First-principles data

We ran MACE-MPA-0 (machine-learned potential) on Bi<sub>2</sub>CoSc<sub>3</sub>Zr<sub>2</sub>Hf [Amm2] and found that its excess enthalpy over a mechanical mixture of Amm2 Hf<sub>4</sub>Zr<sub>2</sub>CoBi<sub>2</sub> and Amm2 Zr<sub>2</sub>Sc<sub>4</sub>CoBi<sub>2</sub> is 48.22 meV atom⁻¹.